[r²SCAN] SnPbGe₂ (Pmn2₁): density of states within about 0.2 eV of the Fermi energy = 0.078 states/eV per atom
[HSE03] ScGe₂SbTe₅ (P3m1): calculated direct band gap = 0.579 eV